Compound, System, Theory, Remark, Ga 1s XPS binding energy shift (initial-state approximation) referenced to the mean of all Ga sites in the defect-free film [eV], Initial-state Ga 1s core-level binding energy shift relative to the same atom in the defect-free structure [eV]
amorphous InGaZnO4, "Ga atom (bonded to 5 O; 3.10 Å from the defect) at interstitial H (charge +1; as a hydroxyl; nearest metals Zn at 2.3 Å, Zn at 2.3 Å, Zn at 2.5 Å, In at 2.6 Å and Ga at 2.9 Å)", DFT (r2SCAN), "not checked against measurements; a learned potential made the glass; without the cell's charged background, about 0.2 eV higher per unit of positive charge; with the core hole its sign may differ", 0.41, 0.08
glassy Ga2O3, "Ga atom (bonded to 5 O; to 4 O without the defect; 3.58 Å from the defect) at interstitial H (charge -1; as H on metal; nearest metals Ga at 1.5 Å, Ga at 2.9 Å, Ga at 2.9 Å, Ga at 3.0 Å and Ga at 3.0 Å)", DFT (r2SCAN), "not checked against measurements; a learned potential made the glass; usually not the lowest form at this charge; includes a lasting rearrangement of the glass; without the cell's charged background, about 0.2 eV higher per unit of positive charge; with the core hole its sign may differ", -0.01, 0.05
amorphous In-Ga-Zn oxide (In:Ga:Zn = 1:3:2), "Ga atom (with a share of the trapped electrons; neighbours O at 1.91, 1.92 and 1.95 Å; nearest metal Zn at 2.37 Å; 2.94 Å from the defect) at interstitial H (charge -1; as a hydroxyl; nearest metals Ga at 2.3 Å, Zn at 2.5 Å, Ga at 2.8 Å, Zn at 2.8 Å and Ga at 2.9 Å)", DFT (r2SCAN), "not checked against measurements; a learned potential made the glass; metals trap two of the electrons, and in HSE06 such forms are almost never as stable as charge +1; without the cell's charged background, about 0.2 eV higher per unit of positive charge; with the core hole its sign may differ", -0.36, -0.49
amorphous In-Ga-Zn oxide (In:Ga:Zn = 1:1:2), "Ga atom (bonded to 4 O; 3.03 Å from the defect) at an O vacancy (charge +2; the missing O was bonded to 2 In and 2 Zn; nearest metals Zn at 1.7 Å, In at 2.6 Å, Ga at 3.0 Å, Zn at 3.1 Å and Zn at 3.2 Å)", DFT (r2SCAN), "not checked against measurements; a learned potential made the glass; includes a lasting rearrangement of the glass; without the cell's charged background, about 0.2 eV higher per unit of positive charge; with the core hole its sign may differ", -0.05, 0.22
amorphous Ga-Zn oxide (Ga:Zn = 5:1), "Ga atom (bonded to 4 O; 3.52 Å from the defect) at interstitial H (charge +1; as a hydroxyl; nearest metals Ga at 2.3 Å, Ga at 2.4 Å, Zn at 2.4 Å, Ga at 2.7 Å and Ga at 2.8 Å)", DFT (r2SCAN), "not checked against measurements; a learned potential made the glass; without the cell's charged background, about 0.2 eV higher per unit of positive charge; with the core hole its sign may differ", 0.03, 0.20
amorphous In-Ga-Zn oxide (In:Ga:Zn = 4:2:3), "Ga atom (bonded to 5 O; 3.78 Å from the defect) at an O vacancy (charge 0; the missing O was bonded to 2 In and 1 Ga; nearest metals Ga at 1.6 Å, In at 1.8 Å, In at 1.9 Å, In at 3.1 Å and Ga at 3.3 Å)", DFT (r2SCAN), not checked against measurements; a learned potential made the glass; with the core hole its sign may differ, -0.16, 0.11